Computed values

Formula	Space group	System	Functional	Remark	Electron effective mass [electron masses]
CdInGaGeN4	#82	-3% uniaxial strain along [100]	r2SCAN	-	0.11
Au2MoO4	Fd-3m	-	HLE17	doubtful	4.32